DFT results

According to rev-vdW-DF2, HCOOH* dissociation to HCOO* and H* on Ir(211) with 1.6 preadsorbed methylcyclopentadienyl groups per nm² (1.82 nm² cell) (remark: this method missed its lab check on clean surfaces' barriers; the clean surface's cell may differ in width) has a transition-state energy relative to that on the clean surface, both referenced to the gas phase of -0.04 eV.

According to r2SCAN+rVV10//rev-vdW-DF2, the reaction Co(acac)3* → Co(CH3C(O)CHC(CH2)O)(acac)2* + H* on Co/Si-terminated CoSi(100) precovered with 1.3 acac per nm² (1.56 nm² cell, acac: acetylacetonate) (remark: the same calculation in rev-vdW-DF2 missed its lab check on clean surfaces' barriers; the slab's lower magnetic state isn't used; it binds differently on the clean surface) has a transition-state energy relative to that on the clean surface, both referenced to the gas phase of 1.32 eV.

According to optB88-vdW//rev-vdW-DF2, the Al(CH3)3* → Al(CH3)2* + CH3* step on a mixed Al/Sc-terminated Al3Sc(111) slab carrying 8.6 co-adsorbed CH3 per nm² beforehand (1.16 nm² cell) (remark: the same calculation in rev-vdW-DF2 missed its lab check on clean surfaces' barriers; the barrier may be too high, as the path starts above the reactants' lowest state; it binds differently on the clean surface) has a transition-state energy relative to that on the clean surface, both referenced to the gas phase of 2.22 eV.

According to RPBE//rev-vdW-DF2, the reaction Al(C2H5)3* → Al(C2H5)2* + C2H5* on Al-terminated RuAl(100) precovered with 2.5 acac per nm² (1.61 nm² cell, acac: acetylacetonate) (remark: the clean surface's cell may differ in width) has a transition-state energy relative to that on the clean surface, both referenced to the gas phase of 2.27 eV.

At the r2SCAN+rVV10//rev-vdW-DF2 level, the decomposition of MoF* to Mo* and F* on the (110) surface of Mo3Si, Si-terminated and precovered with 5.9 F per nm² (1.35 nm² cell) (remark: the same calculation in rev-vdW-DF2 missed its lab check on clean surfaces' barriers; the barrier may be too high, as the path starts above the reactants' lowest state; the layer rearranges into a higher form than its reference, and a lower one may exist) shows a transition-state energy relative to that on the clean surface, both referenced to the gas phase of 0.56 eV.

At the r2SCAN+rVV10//rev-vdW-DF2 level, SiH2Cl2* → SiHCl2* + H* on the Si-terminated NbSi2(10-12) surface with 3.9 N(CH3)2/nm² preadsorbed (1.53 nm² cell) (remark: the same calculation in rev-vdW-DF2 missed its lab check on clean surfaces' barriers; the surface itself rearranges; the layer rearranges into a higher form than its reference, and a lower one may exist; getting through the layer probably has a higher barrier; it binds differently on the clean surface) shows a transition-state energy relative to that on the clean surface, both referenced to the gas phase of 0.66 eV.

At the optB88-vdW//rev-vdW-DF2 level, SiH3N(CH3)2* dissociation to SiH2N(CH3)2* and H* on the Ni/Si-terminated NiSi(111) surface at a preadsorbed Cl coverage of 6.9 nm⁻² (1.16 nm² cell) (remark: the same calculation in rev-vdW-DF2 missed its lab check on clean surfaces' barriers; the surface itself rearranges; the layer rearranges into a higher form than its reference, and a lower one may exist; the clean surface's value is doubtful; it binds differently on the clean surface) shows a transition-state energy relative to that on the clean surface, both referenced to the gas phase of 1.53 eV.

At the rev-vdW-DF2 level, the reaction Rh(acac)(cod)* → Rh(CH3C(O)CHC(CH2)O)(cod)* + H* on Rh(111) precovered with 11.4 Al per nm² (1.57 nm² cell, acac: acetylacetonate, cod: 1,5-cyclooctadiene) (remark: this method missed its lab check on clean surfaces' barriers; the layer has a lower arrangement that the search missed; the surface itself rearranges; the search may have missed a lower arrangement of the layer; it binds differently on the clean surface) shows a transition-state energy relative to that on the clean surface, both referenced to the gas phase of -0.38 eV.

According to r2SCAN+rVV10//rev-vdW-DF2, the reaction Al(CH3)2Cl* → Al(CH3)2* + Cl* on Al/Co-terminated CoAl(110) precovered with 6.6 CO per nm² (0.91 nm² cell) (remark: the same calculation in rev-vdW-DF2 missed its lab check on clean surfaces' barriers; the slab's lower magnetic state isn't used; it binds differently on the clean surface; the clean surface's value is doubtful) has a transition-state energy relative to that on the clean surface, both referenced to the gas phase of 1.10 eV.

According to RPBE//rev-vdW-DF2, the reaction Mo(CH2CHCH2)Cp(CO)2* + O* → Mo(cyclo[CCHCHCHCH])(CH2CHCH2)(CO)2* + OH* on Mo(321) precovered with 10.8 O per nm² (1.67 nm² cell) (remark: it binds differently on the clean surface; the clean surface's cell may differ in width) has a transition-state energy relative to that on the clean surface, both referenced to the gas phase of 2.91 eV.

At the rev-vdW-DF2 level, the reaction Ru(dmpd)2* + O* → Ru(CH3C(CH)CHC(CH2)CH3)(dmpd)* + OH* on Ru(0001) precovered with 5.0 O per nm² (1.59 nm² cell, dmpd: 2,4-dimethylpentadienyl) (remark: this method missed its lab check on clean surfaces' barriers; the clean surface's cell may differ in width) shows a transition-state energy relative to that on the clean surface, both referenced to the gas phase of 0.40 eV.

At the rev-vdW-DF2 level, the reaction Al(CH3)2Cl* → Al(CH3)2* + Cl* on Al-terminated γ-TiAl(110) precovered with 4.4 N(CH3)2 per nm² (1.37 nm² cell) (remark: this method missed its lab check on clean surfaces' barriers; the saddle has no imaginary mode on a rigid slab; the layer rearranges into a higher form than its reference, and a lower one may exist; it binds differently on the clean surface) shows a transition-state energy relative to that on the clean surface, both referenced to the gas phase of 1.46 eV.

At the RPBE//rev-vdW-DF2 level, Al(CH3)2Cl* → Al(CH3)Cl* + CH3* on the (001) face of θ-CuAl2, Al-terminated, with 2.2 hfac nm⁻² preadsorbed (1.83 nm² cell, hfac: hexafluoroacetylacetonate) (remark: the layer has a lower arrangement that the search missed; counts from the reactant's rearranged layer; the top may be too high, as its layer is in a higher form than the reactant's; the search may have missed a lower arrangement of the layer; it binds differently on the clean surface; the clean surface's cell may differ in width) shows a transition-state energy relative to that on the clean surface, both referenced to the gas phase of 1.68 eV.

At the optB88-vdW//rev-vdW-DF2 level, the reaction Si3H8(a) + I(a) → SiH3SiH2SiH2(a) + HI(a) on Si-terminated (112) tetragonal MoSi2 precovered to 5.6 I per nm² (1.24 nm² cell) (remark: the same calculation in rev-vdW-DF2 missed its lab check on clean surfaces' barriers; the barrier may be far too high, as the path may not begin at the reactant's lowest pose; the surface itself rearranges; the layer rearranges into a higher form than its reference, and a lower one may exist; the search may have missed a lower arrangement of the layer) shows a transition-state energy relative to that on the clean surface, both referenced to the gas phase of 1.35 eV.

At the optB88-vdW//rev-vdW-DF2 level, the reaction SiHCl3* → SiHCl2* + Cl* on Si-terminated IrSi(011) (axes b < a < c) precovered with 19.1 Ir per nm² (1.57 nm² cell) (remark: the same calculation in rev-vdW-DF2 missed its lab check on clean surfaces' barriers; the surface itself rearranges; the clean surface's value is doubtful; the saddle is mainly another motion than the bond's breaking; it binds differently on the clean surface) shows a transition-state energy relative to that on the clean surface, both referenced to the gas phase of -0.07 eV.

At the RPBE//rev-vdW-DF2 level, the decomposition of Co(CH2CHCH2)(CO)3* to Co(CH2CHCH)(CO)3* + H* over silicon-terminated CoSi2(111) with preadsorbed chlorine (8.1 atoms/nm²) (1.49 nm² cell) (remark: the barrier may be too high, as the path starts above the reactants' lowest state; the layer rearranges into a higher form than its reference, and a lower one may exist; it binds differently on the clean surface) shows a transition-state energy relative to that on the clean surface, both referenced to the gas phase of 2.33 eV.

At the rev-vdW-DF2 level, the reaction Ni(iPr-dad)2* → Ni(iPr-dad)* + iPr-dad* on Al/Ni-terminated NiAl(110) precovered with 1.8 CH3CH(CH2)CH3 per nm² (1.64 nm² cell, iPr-dad: 1,4-diisopropyl-1,4-diazabutadiene) (remark: this method missed its lab check on clean surfaces' barriers; DFT didn't follow the whole path; the clean surface's value is doubtful) shows a transition-state energy relative to that on the clean surface, both referenced to the gas phase of 0.23 eV.

According to optB88-vdW//rev-vdW-DF2, the reaction Ta(CH3)3Cl2* + H* → Ta(CH3)2Cl2* + CH4* on Si-terminated TaSi2(10-12) precovered with 13.8 H per nm² (1.53 nm² cell) (remark: the same calculation in rev-vdW-DF2 missed its lab check on clean surfaces' barriers; the surface itself rearranges; the layer rearranges into a higher form than its reference, and a lower one may exist; it binds differently on the clean surface) has a transition-state energy relative to that on the clean surface, both referenced to the gas phase of 1.27 eV.

According to r2SCAN+rVV10//rev-vdW-DF2, the reaction Si2Cl6* → 2 SiCl3* on Si-terminated PtSi(011) (axes b < a < c) precovered with 17.7 Pt per nm² (1.58 nm² cell) (remark: the same calculation in rev-vdW-DF2 missed its lab check on clean surfaces' barriers; a lower path, on which other bonds change too, may exist; only an estimate, as no saddle converged; it binds differently on the clean surface; the clean surface's value is doubtful) has a transition-state energy relative to that on the clean surface, both referenced to the gas phase of -0.22 eV.

According to RPBE//rev-vdW-DF2, AlI3* dissociation to AlI2* and I* on the Al/Ir-terminated IrAl(110) surface at a preadsorbed F coverage of 9.8 nm⁻² (1.02 nm² cell) (remark: the layer has a lower arrangement that the search missed; the barrier may be too high, as the path starts above the reactants' lowest state; the saddle has no imaginary mode on a rigid slab; the surface itself rearranges; the layer rearranges into a higher form than its reference, and a lower one may exist; the search may have missed a lower arrangement of the layer; may include a further rebuilding of the surface; the clean surface's value is doubtful) has a transition-state energy relative to that on the clean surface, both referenced to the gas phase of 0.58 eV.

According to r2SCAN+rVV10//rev-vdW-DF2, the reaction Ru(chd)(CO)3* → Ru(chd)(CO)2* + CO* on Ru/Si-terminated CsCl-type RuSi(110) precovered with 12.9 Si per nm² (1.7 nm² cell, chd: 1,3-cyclohexadiene) (remark: the same calculation in rev-vdW-DF2 missed its lab check on clean surfaces' barriers; the clean surface was searched harder than the layer; it binds differently on the clean surface) has a transition-state energy relative to that on the clean surface, both referenced to the gas phase of 1.75 eV.

According to optB88-vdW//rev-vdW-DF2, the reaction SiH3CH3* → CH3* + SiH3* on Si-terminated NiSi2(111) precovered with 5.2 CH3 per nm² (1.15 nm² cell) (remark: the same calculation in rev-vdW-DF2 missed its lab check on clean surfaces' barriers; it binds differently on the clean surface) has a transition-state energy relative to that on the clean surface, both referenced to the gas phase of 0.20 eV.